{"formula": "Al2MnCr2Mo", "sg": "P4mm", "xc": "r²SCAN", "reflectivity at 450 nm [%]": 53, "reflectivity at 550 nm [%]": 55, "reflectivity at 633 nm [%]": 52, "reflectivity at 650 nm [%]": 52}
{"formula": "Ga2PtIrCo2Mn2", "sg": "P-4m2", "xc": "r²SCAN", "average Bader volume per Mn atom [Å3]": 9.9, "average Bader volume per Co atom [Å3]": 11.8, "average Bader volume per Ir atom [Å3]": 19.5, "average Bader volume per Pt atom [Å3]": 19.6, "average Bader volume per Ga atom [Å3]": 11.1}
{"formula": "WHfSrO6", "sg": "P-31c", "xc": "r²SCAN", "E_form [eV per atom]": -3.1}
{"formula": "YGa4Al", "sg": "Pmma", "xc": "r²SCAN", "V_zz at the Y nucleus [×10²¹ V/m²]": -1.04, "EFG asymmetry parameter η at the Y site": 0.39, "V_zz at the Al nucleus [×10²¹ V/m²]": 1.52, "EFG asymmetry parameter η at the Al site": 0.97, "magnitude of C_Q(Al) [MHz]": 5.40, "maximum aluminum nuclear quadrupole resonance (NQR) frequency [MHz]": 1.43}
{"formula": "calcium magnesium silicide", "sg": "F-43m", "xc": "r²SCAN", "splitting of the top two valence bands [eV]": 0.00}
{"formula": "ordered Bi2Te1.5S1.5", "sg": "R3m", "xc": "r²SCAN+rVV10 shifted to the HSE06 gap", "refractive index extrapolated to infinite wavelength": 4.19, "electronic part of the relative permittivity (ε_el)": 17.6, "refractive index at a wavelength of 589 nm": 5.75, "birefringence Δn at long wavelengths": 0.324, "Δn at 589 nm": 0.968, "direct-transition absorption onset at α = 1 × 10⁴ cm⁻¹ [eV]": 0.80}
{"formula": "Mn2BiTlCl8", "sg": "P-1", "xc": "HSE06", "maximum magnitude of the atomic-sphere moment μ(Mn) [μ_B]": 4.42}
{"formula": "La2NTeF", "sg": "I-4m2", "xc": "r²SCAN", "K_0 [GPa]": 68}